Calculated properties

cubic tribarium tungstate (Ba$_3$WO$_6$) [Fm$\bar{3}$m] by derived from a search for surface states (r2SCAN) (remark: a learned potential puts a cut that couldn't be used 0.20 J/m² lower; the crystal distorts in a learned potential) => share of the crystal's semilocal gap that the face keeps 83 %
iridarsenite (iridium diarsenide) [P2$_1$/c] by derived from a search for surface states (r2SCAN+rVV10) (remark: may differ on a face or cut of like energy) => share of the crystal's semilocal gap that the face keeps 36 %
trigonal SrGeTeO$_6$ [P312] by derived from a search for surface states (r2SCAN) => share of the crystal's semilocal gap that the face keeps 91 %
RuSbS [P21/c] by derived from a search for surface states (r2SCAN) (remark: may differ on a face or cut of like energy) => share of the crystal's semilocal gap that the face keeps 32 %
Cd3BeS4 [I-42m] by derived from a search for surface states (r2SCAN+rVV10) (remark: may differ on a face or cut of like energy) => share of the crystal's semilocal gap that the face keeps 100 %
zinc-blende beryllium telluride by derived from a search for surface states (r2SCAN) => share of the crystal's semilocal gap that the face keeps 84 %
tetragonal AgMg$_2$AlTe$_4$ [I$\bar{4}$2m] by derived from a search for surface states (r2SCAN+rVV10) (remark: may differ on a face or cut of like energy) => share of the crystal's semilocal gap that the face keeps 94 %
InAl2P3 [Cc] by derived from a search for surface states (r2SCAN) (remark: may differ on a face or cut of like energy) => share of the crystal's semilocal gap that the face keeps 83 %
tetragonal Ba$_3$In$_2$O$_5$F$_2$ [I4/mmm] by derived from a search for surface states (r2SCAN) => share of the crystal's semilocal gap that the face keeps 100 %
cubic AcAlO$_3$ [Pm$\bar{3}$m] by derived from a search for surface states (r2SCAN) (remark: may differ on a face or cut of like energy) => share of the crystal's semilocal gap that the face keeps 98 %
double perovskite UMgBa₂O₆ by derived from a search for surface states (r2SCAN) (remark: may differ on a face or cut of like energy) => share of the crystal's semilocal gap that the face keeps 65 %
chalcopyrite cadmium tin diphosphide by derived from a search for surface states (r2SCAN+rVV10) (remark: may differ on a face or cut of like energy) => share of the crystal's semilocal gap that the face keeps 100 %
triclinic Ca$_4$HfN$_4$ [P$\bar{1}$] by derived from a search for surface states (r2SCAN) => share of the crystal's semilocal gap that the face keeps 66 %
monoclinic InTa$_3$O$_9$ [C2/c] by derived from a search for surface states (r2SCAN) => share of the crystal's semilocal gap that the face keeps 73 %
tetragonal ordered CuGa$_{0.5}$Al$_{0.5}$Te$_2$ [I$\bar{4}$] by derived from a search for surface states (r2SCAN) (remark: may differ on a face or cut of like energy) => share of the crystal's semilocal gap that the face keeps 99 %
orthorhombic BaCu$_2$S$_2$ by derived from a search for surface states (r2SCAN+rVV10) (remark: may differ on a face or cut of like energy) => share of the crystal's semilocal gap that the face keeps 100 %
monoclinic GeSiTe$_3$ [P2$_1$/c] by derived from a search for surface states (r2SCAN+rVV10) (remark: may differ on a face or cut of like energy) => share of the crystal's semilocal gap that the face keeps 100 %
CaGe4O9 [C2] by derived from a search for surface states (r2SCAN) (remark: may differ on a face or cut of like energy) => share of the crystal's semilocal gap that the face keeps 73 %
monoclinic calcium metavanadate (CaV$_2$O$_6$) [C2/m] by derived from a search for surface states (r2SCAN) => share of the crystal's semilocal gap that the face keeps 85 %
Ba2UO5 [C2/c] by derived from a search for surface states (r2SCAN) (remark: may differ on a face or cut of like energy) => share of the crystal's semilocal gap that the face keeps 97 %
triclinic BaMg$_3$GeN$_4$ [P$\bar{1}$] by derived from a search for surface states (r2SCAN) (remark: may differ on a face or cut of like energy) => share of the crystal's semilocal gap that the face keeps 57 %
monoclinic ordered CuGaTe$_{1.5}$S$_{0.5}$ [C2] by derived from a search for surface states (r2SCAN+rVV10) (remark: may differ on a face or cut of like energy) => share of the crystal's semilocal gap that the face keeps 100 %
zircon-type scandium orthovanadate [I4$_1$/amd] by derived from a search for surface states (r2SCAN) => share of the crystal's semilocal gap that the face keeps 87 %
karrooite (MgTi2O5) [Cmcm] by derived from a search for surface states (r2SCAN) (remark: may differ on a face or cut of like energy) => share of the crystal's semilocal gap that the face keeps 90 %